NbTiMg₂O₆ (space group R3, No. 146) by r2SCAN => formation enthalpy -3.00 eV/atom